Q: What does r2SCAN+rVV10 give for HfPt₄Ni₃ (C2/m) (remark: doubtful)?
A: The net spin moment of the cell is 11.12 μB.

Q: What does DFT-r2SCAN give for a (100)-oriented surface of U₂Ru₂Sn (P4/mbm) (t_film = 11.2 Å)?
A: The density of states within about 0.2 eV of the Fermi level is 1.765 states/eV per atom.

Task: estimate the vdW-DF-C09 result for Sc₂GeBr₂ (C2/m).
Answer: calculated band gap 0.00 eV

Task: estimate the r2SCAN+rVV10 result for MnBr₂ (P6₃mc).
Answer: volume 26.5 Å³/atom

Task: estimate the SevenNet-l3i5 (machine-learned potential) result for Ba4SiGe (R-3m).
Answer: volume 44.2 Å³/atom

Task: estimate the DFT (LDA) result for a (001)-oriented surface of CsRb₄Br₅ (Immm) (t_film = 12.2 Å).
Answer: electron affinity 2.02 eV

Q: What does OFR2 give for Ta2WGe3Si3 (C2)?
A: The density of states within about 0.2 eV of the Fermi level is 0.259 states/eV per atom.

Q: What does DFT-r2SCAN give for the (100) surface of SrPdAuSi2 (I-4m2) (4.3 Å film)?
A: The surface energy is 0.95 J/m2.

Task: estimate the rVV10 result for InGa₅Te₃Se₃ (Cm).
Answer: bulk modulus 26 GPa

Q: What does DFT-HSE06 give for a (100)-oriented surface of FeIrPt₆ (I4/mmm) (t_film = 9.6 Å) (remark: doubtful: it includes the strain energy of another functional's geometry)?
A: The surface energy is 2.32 J/m2.

Q: What does r2SCAN+SOC give for the (001) surface of Au8ZnAl2 (P-1) (13.2 Å film)?
A: The work function is 4.95 eV.

Q: What does DFT-PBEsol give for La₃Cu₄P₄O₂ (I4/mmm)?
A: The energy of formation is -1.48 eV/atom.